{"formula": "H-terminated Si₀.₅Ge₀.₅(100)-(2×1) (one H per dimer atom)", "case": "reaction Si-H* + HfCl4 → Si-Cl* + HfHCl3, A = 1.22 nm² per cell", "xc": "optB88-vdW//r²SCAN+rVV10", "remark": "r2SCAN+rVV10 missed its lab check on barriers; one random arrangement of the alloy", "activation barrier (from the adsorbed state) [eV]": 1.14, "transition-state energy (relative to the separated reactants) [eV]": 0.53}
{"formula": "gaseous VH3⁺", "case": "quartet, rearranged, cation of: vanadium trihydride", "xc": "ωB97X-D3(BJ)", "harmonic wavenumber (mode 1 of 6 in ascending order) [cm-1]": 391, "harmonic wavenumber (mode 2 of 6 in ascending order) [cm-1]": 392, "harmonic wavenumber (mode 3 of 6 in ascending order) [cm-1]": 666, "harmonic wavenumber (mode 4 of 6 in ascending order) [cm-1]": 1049, "harmonic wavenumber (mode 5 of 6 in ascending order) [cm-1]": 1855, "harmonic wavenumber (mode 6 of 6 in ascending order) [cm-1]": 4080}